DFT results

| Formula | Symmetry | Method | Frequency of the strongest IR mode [cm-1] | Band strength A of the most intense IR absorption [km/mol] | IR intensity summed over all modes [km/mol] | Wavenumber of the highest-lying longitudinal polar phonon [cm-1] |
|---|---|---|---|---|---|---|
| NbCrMnO6 | P42nm, no. 102 | r2SCAN+U and HSE06 | 440 | 3050 | 13767 | 801 |
| Ru2CuSr6O12 | C2/m, no. 12 | r2SCAN and HSE06 | 628 | 4060 | 21173 | 778 |
| Mn(HSO4)2 | P21/c | r2SCAN+U and HSE06 | 3262 | 2906 | 10564 | 3334 |
| Y4C3 | I-43d, no. 220 | r2SCAN | 250 | 6298 | 16181 | 583 |
| double half-Heusler InNi2Ti2Sb | - | r2SCAN | 247 | 1510 | 2768 | 286 |
| In2Ag2SiS6 | Cc, no. 9 | r2SCAN | 524 | 524 | 3265 | 562 |
| Sr2Hf3O8 | C2/m | r2SCAN | 279 | 2721 | 10612 | 659 |
| GdNO5H2 | P21, no. 4 | r2SCAN+rVV10 and HSE06 | 1522 | 1064 | 5113 | 3737 |
| SrAl2Si2O8 | P-3c1 | r2SCAN | 909 | 3210 | 8549 | 1270 |
| BeGeAs2 | I-42d, no. 122 | r2SCAN | 516 | 228 | 616 | 546 |
| Ta2CoF12 | P-1, no. 2 | r2SCAN+U+rVV10 and HSE06 | 555 | 958 | 4209 | 742 |
| V3ZnO8 | Iba2, no. 45 | r2SCAN+U and HSE06 | 620 | 2619 | 13560 | 1023 |
| BiAl2As | I-42d, no. 122 | r2SCAN+rVV10 and r2SCAN | 336 | 576 | 1179 | 360 |
| vacancy-ordered double perovskite PdRb2Br6 | - | r2SCAN+rVV10 and r2SCAN | 66 | 163 | 340 | 262 |
| TcO3F | P21/c, no. 14 | r2SCAN+rVV10 and r2SCAN | 886 | 733 | 2141 | 1028 |
| AgPN2 | I-42d | r2SCAN | 1006 | 2023 | 5555 | 1131 |